With LAK on r2SCAN geometries, we obtain for an O atom (bonded to 1 In and 2 Ga; 3.18 Å from the defect) at an O vacancy holding one H (charge -1; as H on metal; the missing O was bonded to 2 In, 1 Ga and 1 Zn; nearest metals In at 2.1 Å, Zn at 2.1 Å, Ga at 2.3 Å, In at 2.9 Å and Ga at 3.4 Å) in amorphous multicomponent oxide with In, Ga and Zn cations in a mole ratio of 2:3:1 (remark: such values missed their lab check; a learned potential made the glass; it may ionize in a larger cell; metals trap two of the electrons, and in HSE06 such forms are almost never as stable as charge +1) a C_Q(¹⁷O) of 5.44 MHz. Calculations on an O atom (bonded to 3 Ga; 3.26 Å from the defect) at an O vacancy (charge +2; the missing O was bonded to 1 In, 1 Ga and 1 Zn; nearest metals Zn at 2.2 Å, In at 2.4 Å, Ga at 2.7 Å, Ga at 3.2 Å and Ga at 3.8 Å) in amorphous multicomponent oxide with In, Ga and Zn cations in a mole ratio of 1:4:1 with HSE06 on r2SCAN geometries (remark: such values missed their lab check; a learned potential made the glass) yield a C_Q(¹⁷O) of 4.56 MHz. Calculations on an O atom (bonded to 1 In and 2 Ga at 1.83 to 2.09 Å) (the higher in coupling of 2 such) in indium gallium oxide (amorphous, 1 In per 2 Ga) (undefected host, quenched structure no. 5) with HSE06 on r2SCAN geometries (remark: such values missed their lab check; a learned potential made the glass) yield a C_Q(¹⁷O) of 5.57 MHz. With r²SCAN, we obtain for an O atom (bonded to 3 Zn; 2.31 Å from the defect) at interstitial H (charge -1; as a hydroxyl; nearest metals Zn at 2.3 Å, Zn at 2.4 Å, Zn at 2.6 Å, Zn at 2.7 Å and Ga at 3.0 Å) in amorphous Ga-Zn oxide (Ga:Zn = 1:2) (remark: such values missed their lab check; a learned potential made the glass; metals trap two of the electrons, and in HSE06 such forms are almost never as stable as charge +1; includes a lasting rearrangement of the glass) a C_Q(¹⁷O) of 4.84 MHz and an asymmetry ηQ of the quadrupole coupling tensor of 0.22.